When monoclinic NaCuO2 [C2/m, No. 12] is calculated with HSE06, the calculated energy band gap is 2.5 eV. When ZnAl2Se4 [I-4] is calculated with r2SCANh, the total magnetic moment per atom is 0.0 Bohr magnetons per atom. We ran r²SCAN on tetragonal TlThN [P4/nmm, No. 129] and found that its formation energy is -1.3 eV atom⁻¹. When the S_i defect in orthorhombic Ti2GeSi3 [Pmmn, No. 59] is calculated with r²SCAN (remark: with the framework broken), the S–host binding energy for a single guest atom is -3.91 eV. When orthorhombic Sr3CaS4 [Cmmm, No. 65] is calculated with r²SCAN, the shear modulus G is 37 GPa and the modulus of elasticity is 90 GPa. When MnGe2S4 [R-3m] is calculated with r2SCAN+rVV10, the volume per atom is 19 Å³ per atom. When orthorhombic CsBaI3 [Pnma, No. 62] is calculated with r2SCAN+rVV10, the formation energy is -2.0 eV atom⁻¹. We ran RPBE on the (0001) rhombohedral Sb2Se3 surface and found that its RPBE ΔE_ads(*H) is 1.19 eV.